Computed values

[DFT (PBEsol)] Al in Fm-3m, O interstitial at the 60° 1/2⟨110⟩ dislocation, b = 1/2⟨110⟩, line direction ⟨110⟩, slip plane (111), defect spacing of 8.5 Å along the line: distance from O to its nearest atom (in the bulk) = 1.88 Å, Löwdin charge of O (in the bulk) = -0.74 e
[DFT (r2SCAN)] GaAs in F-43m, interstitial O at the Ga core of the Lomer edge dislocation, Burgers vector 1/2⟨110⟩, line along ⟨110⟩, glide plane (001), core structure: 5/7 ring, one defect per 16.0 Å of line (remark: the crystal between the cell's cores is strongly sheared): distance from O to its nearest atom (in the bulk, charge 0) = 1.75 Å, Löwdin charge of O (in the bulk, charge 0) = -0.73 e, relaxation volume (in the bulk, charge 0) = 13.2 Å³